Simulation summary

clean Si(001)-2×1, strained by +1.5% in its plane, reaction PH3(g) → PH2* + H* (dissociative adsorption) at the two atoms of one dimer (bare Si and bare Si), 2.44 nm² cell | r²SCAN+rVV10 | new P-Si bond length in the product 2.27 angstrom | new H-Si bond length in the product 1.49 angstrom